Simulation summary

RhMg (B₂) structure at a richness in magnesium of 0.75; PBE (five facets); average WF 3.05 eV; average surface stress f -0.0738 N/m